Calculated properties

Crystal; Space group; Method; Density of states within about 0.2 eV of the Fermi level [states/eV per atom]
ZrTi4N5; C2/m; DFT (LDA); 0.401